LaBi2O4Cl (P4/mmm) by DFT (r2SCAN) -> EFG tensor eigenvalue V_zz for La -13.2 ×10²¹ V/m², asymmetry parameter of the electric field gradient at La 0.00, magnitude of e²qQ/h at the La site 65.5 MHz, highest La NQR frequency 14.0 MHz, EFG tensor eigenvalue V_zz for Bi -19.9 ×10²¹ V/m², asymmetry parameter of the electric field gradient at Bi 0.00
BaSn2As2 (R-3m) by r2SCAN+rVV10 -> EFG tensor eigenvalue V_zz for As -7.79 ×10²¹ V/m², asymmetry parameter of the electric field gradient at As 0.00, magnitude of e²qQ/h at the As site 58.6 MHz, highest As NQR frequency 29.3 MHz